rev-vdW-DF2 gives monoclinic ordered CsAlSe1.5S0.5 (#6) an energy relative to the composition-weighted average of CsAlS2 and CsAlSe2 in their Ama2 forms of -3.216 meV/atom.